Computed values

1. hexagonal YScGe (yttrium scandium germanide) in No. 189: DFT-r2SCAN mean Bader charge (Y) 1.41 e, mean Bader charge (Sc) 1.18 e, mean Bader charge (Ge) -2.59 e
2. maricite-type NaMnPO4: r²SCAN+U shifted to the HSE06 gap refractive index at 589 nm (along a) 1.67, refractive index at 589 nm (along b) 1.68, refractive index at 589 nm (along c) 1.68 [measured: refractive index = 1.674 (natrophilite, at 589 nm, middle principal value), refractive index = 1.674 (natrophilite, single crystal, at 589 nm, middle principal value, natural mineral, minor Fe for Mn)]